B on Al's site at the Al core of the 90° Shockley partial in AlAs [F-43m] (Burgers vector 1/6⟨112⟩, line along ⟨110⟩, glide plane (111), core structure: glide set, with the double-period reconstruction, one defect per 16.1 Å of line) was studied in r²SCAN, where its nearest-neighbour distance of B in the bulk, charge state 0 equals 2.17 Å, its net charge on the boron atom from Löwdin population analysis, for the bulk defect with total charge 0 equals -0.33 e and its ΔV_rel (bulk, q = 0) equals -20.9 Å3.
Within r²SCAN, B_Si at the Si core of the 30° Shockley partial dislocation in SiC [F-43m] (Burgers vector 1/6⟨112⟩, line along ⟨110⟩, glide plane (111), core structure: glide set, with its core atoms paired along the line, one defect per 12.3 Å of line) is found to have a nearest-neighbour distance of B in the bulk, charge state -1 of 1.77 Å and a net charge on the boron atom from Löwdin population analysis, for the bulk defect with total charge -1 of 0.10 e.